Task: estimate the r²SCAN+rVV10 result for MgSbSe2Br [C2/m].
Answer: quadrupole coupling size (Br) 77.2 MHz and highest NQR line (Br) 40.1 MHz

Q: What does r²SCAN+rVV10 give for RbAg2SbSe4 [I-42m]?
A: The electron density of states mass is 0.19 m_e, the effective density of conduction states at 300 K is 2.1e+18 per cm³, the distance to the next conduction band is 2.11 eV, the hole mass is 0.50 m_e, the hole density of states mass is 0.51 m_e and the effective density of valence states at 300 K is 9.1e+18 per cm³.

Task: estimate the r2SCAN result for intermetallic La3Ag2Ga4 [C2/m].
Answer: field gradient Vzz (Ag) 17.6 ×10²¹ V/m² and field gradient's asymmetry (Ag) 0.05

Q: What does r2SCAN give for intermetallic NbVFe4 [F-43m]?
A: The volume is 13 Å³/atom.

Task: estimate the r2SCAN result for intermetallic CaTi2Ir2 [I4/mmm].
Answer: mean interband ε2 from 800 to 2500 nm 22

Q: What does r²SCAN+rVV10 give for magnesium indium fluoride (Mg3In2F8) [C2/m]?
A: The hole density of states mass is 2.3 m_e, the effective density of valence states at 300 K is 9e+19 per cm³ and the distance to the next valence band is 1.26 eV.

Task: estimate the r2SCAN result for HfPd2Cu [P4/mmm].
Answer: states at the Fermi level 0.28 per eV per atom

Q: What does r2SCAN give for YNiGe3 [Cmmm]?
A: The elastic constant (C44) is 54.8 GPa, the elastic constant (C55) is 58.9 GPa and the elastic constant (C66) is 75.4 GPa.

Task: estimate the r²SCAN+rVV10 result for sodium lithium tantalum selenide (Na2LiTaSe4) [P-42m].
Answer: electron mass (in the ab plane) 2.6 m_e and electron mass (along c) 1.4 m_e

Q: What does r2SCAN give for rubidium sodium plutonium oxide (Rb2NaPuO4) [P2/m]?
A: The volume is 17 Å³/atom.

Task: estimate the r2SCAN result for intermetallic TaNi4Au [F-43m].
Answer: interband ε2 (0.5 eV) 104, interband ε2 (0.75 eV) 83, interband ε2 (1 eV) 56, interband ε2 (1.25 eV) 51, interband ε2 (1.5 eV) 39 and interband ε2 (2 eV) 21

Q: What does r2SCAN give for intermetallic YZr3Al8 [R3m]?
A: The nearest neighbours (Al–Al) is 2.65 Å, the nearest neighbours (Zr–Al) is 3.08 Å and the nearest neighbours (Y–Al) is 3.15 Å.

Q: What does r2SCAN give for Cu3B7O13Br [F-43c]?
A: The electron density of states mass is 29 m_e, the effective density of conduction states at 300 K is 3.8e+21 per cm³, the distance to the next conduction band of its spin is 0.00 eV, the hole mass is 1.9 m_e, the hole density of states mass is 8.5 m_e and the effective density of valence states at 300 K is 6.3e+20 per cm³.

Task: estimate the HSE06 result for Na2YOsO6 [P21/c].
Answer: computed band gap 0.6 eV

Q: What does r2SCAN give for intermetallic Pt2CuIn4 [R-3m]?
A: The colour CIELAB (L*) is 85, the colour CIELAB (a*) is 0.00, the colour CIELAB (b*) is 11 and the colour CIELAB (C*) is 11.

Task: estimate the r2SCAN result for hafnium carbodiimide [Pbcn].
Answer: shear modulus 20.0 GPa, Young's modulus 53.7 GPa, Poisson ratio 0.34, density 3.80 g/cm³, hydrostatic bulk modulus 16.2 GPa and universal anisotropy index 15